DFT results

We ran LDA on r2SCAN+rVV10 geometries on substitutional Mg on the Al site at the 180° domain wall lying in the (10-10) plane of wurtzite AlN (zigzag wall with the IDB* structure, biaxial strain ⊥ c = +4%, q = -1, wall area 94 Å²/defect, wall planarity enforced during motion) (remark: not checked against measurements; uncorrected for its images' field, which can attract the wall) and found that its E_b (wall step through the defect, easier direction) is 1.664 eV, its activation energy for the domain wall to step through the defect (harder direction) is 1.871 eV, its largest overall uphill energy for the domain wall to get past the defect, easier of the two directions is 1.969 eV and its maximum cumulative energy rise as the domain wall passes the defect, harder direction is 1.982 eV.

We ran r2SCAN-D4//ωB97X-D3(BJ) on the gas-phase dissociative ionization e⁻ + HfMe(OMe) → HfMe⁺ + OCH3 + 2 e⁻ (remark: not checked against measurements) and found that its reaction threshold energy from thermochemistry at 0 K is 11.16 eV.

We ran PBE0-D3(BJ)//ωB97X-D3(BJ) on the gas-phase dissociative electron attachment e⁻ + TaCl3(NEtMe) → TaCl2(NEtMe) + Cl⁻ (remark: not checked against measurements; a ground state's spin is unsure) and found that its reaction threshold energy from thermochemistry at 0 K is 1.19 eV.

We ran B2GP-PLYP-D3(BJ)//ωB97X-D3(BJ) on gaseous SnCl3(OtBu) (name: (tert-butoxo)trichlorotin) (remark: not checked against measurements) and found that its VIE is 10.49 eV, its VEA is 0.88 eV, its adiabatic electron affinity is 2.12 eV and its VDE (anion) is 3.41 eV.